Computed values

crystal & space group & case & functional & remark & result \\
\hline
amorphous phase of In-Ga-Zn-O with 4:1:1 cation stoichiometry & - & H that isn't a hydroxyl's at interstitial H (charge 0; with a neutral H atom or a hole on O) & HSE06 on r2SCAN geometries & a learned potential made the glass; such forms are almost never the stable ones; most sites ionize in HSE06 & mean value of the isotropic ¹H hyperfine parameter over 5 sites 1015 MHz; lowest isotropic hyperfine constant of ¹H across 5 sites 891 MHz; A$_{iso}$(¹H) (maximum of 5 sites) 1143 MHz; site-to-site variation in the isotropic ¹H hyperfine coupling (1σ, 5 sites) 109 MHz \\
cubic PdAl & P2$_{1}$3 & v$_{Pd}$ defect & r2SCAN + dilute-defect thermodynamics & this method missed its lab check on diffusion in compounds & Arrhenius formation energy at 300 °C at exact stoichiometry 1.64 eV; apparent defect formation energy at 300 °C, 0.2 at.% excess Al 0.86 eV; apparent defect formation energy at 300 °C, 0.2 at.% excess Pd 2.43 eV \\
(110) superlattice composed of the perovskites SrTiO$_{3}$ and BaTiO$_{3}$ & - & 1 and 3 cation planes in turn, stress-free, space group Pm, pseudocubic axes a ≤ b, single domain at 0 K and fixed strain & LDA & the same calculation in r2SCAN+rVV10 missed its lab check; the cell is polar, so this may be a frozen ferroelectric's response; omits the quantum motion that keeps real SrTiO3 non-polar & smallest eigenvalue of the static dielectric tensor 78.8; second-largest principal static dielectric constant 141; largest principal static dielectric constant 227 \\
Al(N(CH3)2)2(iPr-amd) adsorbed on Al/Co-terminated CoAl(110) & - & iPr-amd: N,N'-diisopropylacetamidinate & r2SCAN+rVV10//rev-vdW-DF2 & the same calculation in rev-vdW-DF2 missed its lab check; the slab's lower magnetic state isn't used & adsorption energy E$_{ads}$ (negative = bound) -2.08 eV; formation energy ΔE$_{f}$ with respect to solid aluminum and gaseous CH$_{4}$, NH$_{3}$ and H$_{2}$ 8.07 eV \\
face-centred cubic Cu(111) contact with a 6-atomic-layer rocksalt-structure TiN(001) interlayer & - & layers given from bottom to top, coincidence supercell of 5:3:5 surface cells, strain ≤ 2.3%, close-packed directions rotated by 14° then 14° from one crystal to the next, both leads in the same orientation & r2SCAN & this method missed its lab check; an idealized interface & work of adhesion W$_{ad}$ of the interface between TiN and the top Cu layer 1.31 J/m² \\
amorphous phase of In-Ga-Zn-O with 2:1:1 cation stoichiometry & - & melt-quench model no. 2, without defects & HSE06 ΔSCF on r2SCAN geometries & such values missed their lab check; a learned potential made the glass & Δ[E$_{B}$(O 1s) − E$_{B}$(In 3d)] (mean binding energies, relative to crystalline In$_{2}$O$_{3}$) 0.01 eV; shift of the average ΔBE (O 1s − Ga 2p) from its value in crystalline β-Ga$_{2}$O$_{3}$ -0.30 eV; Δ[E$_{B}$(O 1s) − E$_{B}$(Zn 2p)] (mean binding energies, relative to crystalline ZnO) -0.39 eV \\
gaseous ZrEtCl⁻ & - & doublet, anion of: chloro(ethyl)zirconium & ωB97X-D3(BJ) & - & zero-point vibrational energy (ZPVE) 1.705 eV \\
an isolated pair of neutral Tc and Pt atoms & - & lowest electronic state found, spin-unrestricted & scalar-relativistic MP2 & less sure, as one determinant describes the pair poorly; unlike r2SCAN's & net unpaired electron count at an internuclear distance of 1.1 Å 1 \\
α-quartz SiO$_{2}$ & P3$_{2}$21 & N$_{O}$–Hf$_{Si}$ complex, charge state +2, C1 symmetry & PBEsol at r2SCAN's lattice & - & nitrogen–oxygen bond distance in the defect center 1.322 Å \\
gas-phase dissociation TeMe(SMe)⁺ → Te(SMe) + CH3⁺ & - & - & ωB97M-V//ωB97X-D3(BJ) & not checked against measurements & D(0 K) 4.21 eV \\
gas-phase reaction MoF6 + Si(CH3)(OSiH3)3 → Mo(CH3)F5 + SiF(OSiH3)3 & - & second reactant: a molecular model of a methyl; surface modeled: a low-k organosilicate & ωB97X-D3(BJ) & - & entropy of activation at 298 K with respect to the free reactants (singlet channel, 1 bar standard state) -203.3 J/(mol K); ZPVE term in the enthalpy barrier for the singlet channel with respect to infinitely separated reactants 6.4 kJ mol⁻¹ \\
the reaction Al(N(CH3)3)* → Al* + N(CH3)3* on Ir(111) & - & - & RPBE//rev-vdW-DF2 & - & activation energy from the adsorbed reactant 1.39 eV \\